* NaAlTe2 in P-4m2: PBEsol+D3(BJ) lowest Γ-point phonon frequency excluding acoustic modes (imaginary reported as negative) 36.66 cm^-1
* Mg3Se2Te in I-4m2: vdW-DF-C09 lowest Γ-point phonon frequency excluding acoustic modes (imaginary reported as negative) 40.51 cm^-1
* AlCrF6 in R-3: r2SCAN lowest Γ-point phonon frequency excluding acoustic modes (imaginary reported as negative) 140.5 cm^-1
* AgBa2P in R3m: PET-MAD-S 1.6+D3(BJ) (machine-learned potential) lowest Γ-point phonon frequency excluding acoustic modes (imaginary reported as negative) 64.87 cm^-1, mean κ_lat (T = 300 K) 1.112 W/(m·K), κ_ph(300 K) perpendicular to the c axis 1.100 W/(m·K), lattice thermal conductivity parallel to c (300 K) 1.136 W/(m·K), mean κ_lat of the monoisotopic crystal at room temperature 1.114 W/(m·K)
* ZrV2S5Te in P3m1: r2SCAN+D3(BJ) lowest Γ-point phonon frequency excluding acoustic modes (imaginary reported as negative) 21.11 cm^-1
* Ba2HfO4 in I4/mmm: r2SCAN lowest Γ-point phonon frequency excluding acoustic modes (imaginary reported as negative) 86.25 cm^-1, ⟨ε_∞⟩ 4.070, orientationally averaged refractive index in the long-wavelength limit 2.017, refractive index difference n_e − n_o 0.026
* Al5CuRu4 in P4/mmm: PET-OMat-S (machine-learned potential) lowest Γ-point phonon frequency excluding acoustic modes (imaginary reported as negative) 78.86 cm^-1
* CuNa2RbS2 in I4/mmm: HSE06 lowest Γ-point phonon frequency excluding acoustic modes (imaginary reported as negative) 11.76 cm^-1
* Hf2SiN4 in P-3m1: PBEsol lowest Γ-point phonon frequency excluding acoustic modes (imaginary reported as negative) 107.2 cm^-1
* K2LuInO4 in P2/m: PBEsol lowest Γ-point phonon frequency excluding acoustic modes (imaginary reported as negative) 101.5 cm^-1, ⟨ε_∞⟩ 3.880, orientationally averaged refractive index in the long-wavelength limit 1.970
* MgCdSn2P2As2 in P1: HSEsol lowest Γ-point phonon frequency excluding acoustic modes (imaginary reported as negative) 62.14 cm^-1
* α′-InAg3 in Pm-3m, +1% uniaxial strain along [111], other dimensions held: r2SCAN lowest Γ-point phonon frequency excluding acoustic modes (imaginary reported as negative) 86.12 cm^-1
* Pt2W in Immm, -2.25% uniaxial strain along [100], other dimensions held: r2SCAN lowest Γ-point phonon frequency excluding acoustic modes (imaginary reported as negative) 114.1 cm^-1
* CdPd5 in Cmmm: PBEsol lowest Γ-point phonon frequency excluding acoustic modes (imaginary reported as negative) 115.2 cm^-1
* Zn3BeS4 in P-43m, +0.8% uniaxial strain along [001]: PBEsol lowest Γ-point phonon frequency excluding acoustic modes (imaginary reported as negative) 95.59 cm^-1, ⟨ε_∞⟩ 5.887, orientationally averaged refractive index in the long-wavelength limit 2.426, refractive index difference n_e − n_o 0.009
* marcasite-type RuSb2 in Pnnm: HSE06 lowest Γ-point phonon frequency excluding acoustic modes (imaginary reported as negative) 94.90 cm^-1